{"formula": "ordered Sn0.5Ge0.5S0.5Se1.5", "case": "point defect Al_Ge in a sheet, 16.7% Al-doped", "xc": "r²SCAN", "thickness excluding van der Waals radii [Å]": 3.201, "average of the 6 shortest interatomic distances from the doping site [Å]": 2.558, "areal strain based on area per atom [%]": -0.911}
{"formula": "HfSnSe4", "case": "point defect In_Sn in a sheet, 25% In-doped", "xc": "GGA-PBEsol", "thickness excluding van der Waals radii [Å]": 3.297, "average of the 6 shortest interatomic distances from the doping site [Å]": 2.758, "areal strain based on area per atom [%]": -0.379}
{"formula": "HfSeTe", "case": "point defect I_Te in a sheet, 14.3% I-doped", "xc": "GGA-PBEsol", "thickness excluding van der Waals radii [Å]": 3.417, "average of the 3 shortest interatomic distances from the doping site [Å]": 2.949, "areal strain based on area per atom [%]": -1.412}
{"formula": "Bi2OSe2", "case": "point defect V_Se^0 (4-fold site) in a sheet, supercell size: 20 atoms", "xc": "GGA-PBE", "thickness excluding van der Waals radii [Å]": 12.50, "mean radial displacement of the defect's first coordination shell (positive outward) [Å]": 0.011, "maximum host-atom displacement Δr_max [Å]": 0.805}
{"formula": "Sn3PbO4", "case": "point defect V_Pb^0 in a sheet, supercell size: 32 atoms", "xc": "GGA-PBEsol", "thickness excluding van der Waals radii [Å]": 2.798, "mean radial displacement of the defect's first coordination shell (positive outward) [Å]": 0.050, "maximum host-atom displacement Δr_max [Å]": 1.101}
{"formula": "CdCl2", "sg": "P-4m2, #115", "case": "ultrathin sheet, 4 layers thick", "xc": "PBE+D3(BJ)", "remark": "doubtful", "thickness excluding van der Waals radii [Å]": 18.85, "mean interlayer distance [Å]": 5.294}
{"formula": "SiP", "case": "point defect V_P^0 (site 3 of 3) in a sheet, supercell size: 36 atoms", "xc": "GGA-PBEsol", "thickness excluding van der Waals radii [Å]": 4.779, "mean radial displacement of the defect's first coordination shell (positive outward) [Å]": -0.169, "maximum host-atom displacement Δr_max [Å]": 0.427}
{"formula": "TaWSe4", "case": "point defect V_Se^0 (next to 1 Ta and 2 W) in a sheet, supercell size: 36 atoms", "xc": "GGA-PBE", "thickness excluding van der Waals radii [Å]": 3.643, "mean radial displacement of the defect's first coordination shell (positive outward) [Å]": -0.138, "maximum host-atom displacement Δr_max [Å]": 0.245}
{"formula": "CoSi2", "case": "(111) film, about 9 Å thick", "xc": "GGA-PBEsol", "remark": "doubtful", "thickness excluding van der Waals radii [Å]": 7.516}
{"formula": "In2Ga4SeS5", "case": "point defect V_S^0 (site 1 of 5) in a sheet, supercell size: 36 atoms", "xc": "r²SCAN", "thickness excluding van der Waals radii [Å]": 5.133, "mean radial displacement of the defect's first coordination shell (positive outward) [Å]": -0.162, "maximum host-atom displacement Δr_max [Å]": 0.382}
{"formula": "MnBi2Te4", "case": "point defect V_Mn^0 in a sheet, 28-atom simulation cell, biaxially strained in-plane by +0.8%", "xc": "GGA-PBEsol", "thickness excluding van der Waals radii [Å]": 10.67, "mean radial displacement of the defect's first coordination shell (positive outward) [Å]": 0.027, "maximum host-atom displacement Δr_max [Å]": 0.240}
{"formula": "NbWS2Se2", "case": "point defect V_Se^0 (next to 2 Nb and 1 W) in a sheet, supercell size: 36 atoms", "xc": "GGA-PBEsol", "thickness excluding van der Waals radii [Å]": 3.291, "mean radial displacement of the defect's first coordination shell (positive outward) [Å]": 0.143, "maximum host-atom displacement Δr_max [Å]": 0.292}